DFT results

Q: What does DFT-PBEsol give for GePd₃PtSi₂SnZr₄ in Cm?
A: The electron band mass is 0.63 m₀.